monoclinic Sr5Ir16O32 (Cm, monoclinic) by r2SCAN => formation energy from the elements -1.13 eV per atom